According to DFT-HSE06, a Si–Ca defect pair (Si_Al–Ca_Al) in wurtzite AlN (charge +1, spin 1/2, about C1 symmetry, nucleus: Al with 4 N at 1.86 to 1.90 Å, 1.9 Å from the atom with the most spin, the lower in isotropic coupling's size of 2 such) (remark: the isotropic part lacks core polarization) has a principal ²⁷Al hyperfine coupling of smallest magnitude of -25.6 MHz, an intermediate-magnitude principal component of A(²⁷Al) of -27.7 MHz and a largest-magnitude principal value of the ²⁷Al hyperfine tensor of -28.5 MHz.
According to DFT-HSE06, an Y–Ga defect pair (Y_Al–Ga_Al) in α-Al2O3 (R-3c) (charge +1, spin 1/2, about C1 symmetry, nucleus: Al with 6 O at 1.80 to 2.02 Å, 2.0 Å from the atom with the most spin) (remark: the isotropic part lacks core polarization) has a principal ²⁷Al hyperfine coupling of smallest magnitude of -9.94 MHz, an intermediate-magnitude principal component of A(²⁷Al) of -11.8 MHz and a largest-magnitude principal value of the ²⁷Al hyperfine tensor of -12.3 MHz.